Simulation summary

hydroxylated monoclinic HfO2(001), with 7.6 bridging OH per nm², then modified (OH replaced by Br: 3.8 per nm²), recoil ejection of Br from the surface, kick along the outward normal to the Br atom, which has 2 Br-Hf bonds to the surface and lies 0.87 Å below the highest atom, 1.06 nm² cell at 0 K, one trajectory after a recoil of 6.37 eV by r2SCAN molecular dynamics (remark: the fragment may still share charge with the slab where its flight was stopped) → outward z-displacement of Br at time 13.3 fs 0.51 angstrom, outward z-displacement of Br at time 28.3 fs 1.04 angstrom, outward z-displacement of Br at time 43.3 fs 1.51 angstrom, outward z-displacement of Br at time 61.3 fs 2.00 angstrom, outward z-displacement of Br at time 82.3 fs 2.50 angstrom, outward z-displacement of Br at time 106.3 fs 3.00 angstrom